First-principles data

With transition-state theory on r2SCAN+rVV10, we obtain for the reaction Mo(C6H6)(C6H6·H)* + H2 → Mo(C6H6·H)(H2)* + C6H6 (with further changes of bonds, with the co-reactant's H-H bond parted) on amorphous SiO2 with 4.1 OH per nm², carrying the product of O-H* + Mo(C6H6)2 → O-Mo(C6H6)(C6H6·H)* (1.45 nm² surface unit cell, gas-phase pressure of 10 Pa) (remark: not checked against measurements; a lower path may exist; from a constrained structure, not a true saddle; one patch of a glass that a learned potential made; the precursor's own reaction is doubtful; the slab has a lower form; with estimated vibrations) a log10 of the first-order pre-exponential factor for reaction of the adsorbed species in s⁻¹ at 250 °C of 11.7 and a log k (base 10, k in s⁻¹) for the surface reaction from the adsorbed state at 250 °C of 0.6.
With transition-state theory on r2SCAN+rVV10, we obtain for the reaction [C2H3O2]* + MoO2Cl2 → Cl* + [C2H3O2]MoO2Cl at a full inhibitor layer of acetic acid (bound by AcOH + OH* → C2H3O2* + H2O; 3.4 per nm²) on a-WO3 with 4.1 OH/nm² (W native oxide model) (1.46 nm² surface unit cell, gas-phase pressure of 10 Pa) (remark: not checked against measurements; one patch of a glass that a learned potential made; with estimated vibrations) a log10 of the first-order pre-exponential factor for reaction of the adsorbed species in s⁻¹ at 400 °C of 13.2 and a log k (base 10, k in s⁻¹) for the surface reaction from the adsorbed state at 400 °C of -2.3.
Calculations on the reaction [C6H5N]H* + HfCl4 → [C6H5N]HfCl3* + HCl at a full inhibitor layer of aniline (bound by aniline → C6H6N* + ½ H2; 4.5 per nm²), less one molecule per cell, on TiN(100) (clean surface) (1.78 nm² surface unit cell, gas-phase pressure of 10 Pa) with transition-state theory on r2SCAN+rVV10 (remark: not checked against measurements; from a constrained structure, not a true saddle; the products lie above the transition state; with estimated vibrations) yield a log10 of the first-order pre-exponential factor for reaction of the adsorbed species in s⁻¹ at 250 °C of 13.1 and a log k (base 10, k in s⁻¹) for the surface reaction from the adsorbed state at 250 °C of 1.9.
Calculations on the reaction Zr(NMe2)4 → Zr(NMe2)3* + NMe2* (Zr(NMe2)4 = tetrakis(dimethylamido)zirconium) on bare Cu(111) (0.88 nm² cell, gas at 10 Pa) with transition-state theory on r2SCAN+rVV10 (remark: this method missed its lab check on sticking probabilities; crowded by its periodic images) yield a log10 of the first-order pre-exponential factor for reaction of the adsorbed species in s⁻¹ at 250 °C of 12.7 and a log k (base 10, k in s⁻¹) for the surface reaction from the adsorbed state at 250 °C of 7.1.
With transition-state theory on r2SCAN+rVV10, we obtain for the reaction O-H* + MoCl5 → O-MoCl4* + HCl at a full inhibitor layer of aniline (bound by aniline + OH* → C6H6N* + H2O; 2.7 per nm²), less one molecule per cell, on a-TiO2 slab with 4.1 surface OH per nm² (1.46 nm² surface unit cell, gas-phase pressure of 10 Pa) (remark: not checked against measurements; from a constrained structure, not a true saddle; one patch of a glass that a learned potential made; the products lie above the transition state; with estimated vibrations) a log10 of the first-order pre-exponential factor for reaction of the adsorbed species in s⁻¹ at 400 °C of 13.2 and a log k (base 10, k in s⁻¹) for the surface reaction from the adsorbed state at 400 °C of 9.1.
Calculations on the reaction O-H* + MoCl5 → O-MoCl4* + HCl at a full inhibitor layer of isopropanol (bound by iPrOH + OH* → C3H7O* + H2O; 3.6 per nm²), less one molecule per cell, on a-Al2O3 slab with 7.2 surface OH per nm² (1.11 nm² surface unit cell, gas-phase pressure of 10 Pa) with transition-state theory on r2SCAN+rVV10 (remark: not checked against measurements; one patch of a glass that a learned potential made; the slab has a lower form; with estimated vibrations) yield a log10 of the first-order pre-exponential factor for reaction of the adsorbed species in s⁻¹ at 400 °C of 13.0 and a log k (base 10, k in s⁻¹) for the surface reaction from the adsorbed state at 400 °C of 7.7.
With transition-state theory on r2SCAN+rVV10, we obtain for the reaction Hf(NMe2)4 → Hf(NMe2)3* + NMe2* (Hf(NMe2)4 = tetrakis(dimethylamido)hafnium) at a full inhibitor layer of trimethylamine (bound by NMe3 → C3H8N* + ½ H2; 3.2 per nm²), less one molecule per cell, on bare Ru(0001) (1.57 nm² cell, gas at 10 Pa) (remark: not checked against measurements; from a constrained structure, not a true saddle; the inhibitors move aside, over an unknown barrier; with estimated vibrations) a log10 of the first-order pre-exponential factor for reaction of the adsorbed species in s⁻¹ at 250 °C of 8.6 and a log k (base 10, k in s⁻¹) for the surface reaction from the adsorbed state at 250 °C of 4.9.
Calculations on the reaction Mo(CO)6 → Mo(CO)5* + CO* at a full inhibitor layer of methanethiol (bound by MeSH → CH3S* + ½ H2; 8.1 per nm²) on bare W(110) (1.48 nm² cell, gas at 10 Pa) with transition-state theory on r2SCAN+rVV10 (remark: not checked against measurements; a higher saddle may lie on the way; from a constrained structure, not a true saddle; other bonds change too; the inhibitors move aside, over an unknown barrier; the top may be a constrained point on the way into the layer; with estimated vibrations) yield a log10 of the first-order pre-exponential factor for reaction of the adsorbed species in s⁻¹ at 250 °C of 10.0 and a log k (base 10, k in s⁻¹) for the surface reaction from the adsorbed state at 250 °C of -19.2.
Calculations on the reaction Ti(NMe2)4 → Ti(NMe2)3* + NMe2* (Ti(NMe2)4 = tetrakis(dimethylamido)titanium) on clean (110) surface of molybdenum (1.12 nm² surface unit cell, gas-phase pressure of 10 Pa) with transition-state theory on r2SCAN+rVV10 (remark: this method missed its lab check on sticking probabilities; with estimated vibrations) yield a log10 of the first-order pre-exponential factor for reaction of the adsorbed species in s⁻¹ at 250 °C of 13.2 and a log k (base 10, k in s⁻¹) for the surface reaction from the adsorbed state at 250 °C of 8.3.
Calculations on the reaction [C6H6N]* + MoCl5 → Cl* + [C6H6N]MoCl4 at a full inhibitor layer of aniline (bound by aniline + OH* → C6H6N* + H2O; 4.2 per nm²), less one molecule per cell, on a-HfO2 slab with 6.7 surface OH per nm² (1.19 nm² surface unit cell, gas-phase pressure of 10 Pa) with transition-state theory on r2SCAN+rVV10 (remark: not checked against measurements; one patch of a glass that a learned potential made; with estimated vibrations) yield a log10 of the first-order pre-exponential factor for reaction of the adsorbed species in s⁻¹ at 400 °C of 14.3 and a log k (base 10, k in s⁻¹) for the surface reaction from the adsorbed state at 400 °C of 6.2.
Calculations on the reaction Ru(CO)3(tmm·H)* + H2 → RuH(CO)3* + tmm·H2 on hydroxylated monoclinic ZrO2(-111), with 4.5 bridging OH per nm², carrying the product of O-H* + Ru(tmm)(CO)3 → O-Ru(CO)3(tmm·H)* (1.33 nm² surface unit cell, gas-phase pressure of 10 Pa) with transition-state theory on r2SCAN+rVV10 (remark: not checked against measurements; with estimated vibrations) yield a log10 of the first-order pre-exponential factor for reaction of the adsorbed species in s⁻¹ at 250 °C of 11.3 and a log k (base 10, k in s⁻¹) for the surface reaction from the adsorbed state at 250 °C of 0.2.
Calculations on the reaction N-[C3H7Cl2Si]* + Hf(NMe2)4 → N-Hf(NMe2)3* + [C3H7Cl2Si]NMe2 (Hf(NMe2)4 = tetrakis(dimethylamido)hafnium) at a full inhibitor layer of trichloro(propyl)silane (bound by Si(nPr)Cl3 + H* → SiC3H7Cl2* + HCl; 2.6 per nm²) on amorphous Si3N4 with surface densities of 4.3 NH2 and 4.3 NH per nm² (1.16 nm² surface unit cell, gas-phase pressure of 10 Pa) with transition-state theory on r2SCAN+rVV10 (remark: not checked against measurements; from a constrained structure, not a true saddle; its edge-sharing tetrahedra may be unusually reactive; one patch of a glass that a learned potential made; the slab has a lower form; with estimated vibrations) yield a log10 of the first-order pre-exponential factor for reaction of the adsorbed species in s⁻¹ at 250 °C of 8.6 and a log k (base 10, k in s⁻¹) for the surface reaction from the adsorbed state at 250 °C of -45.5.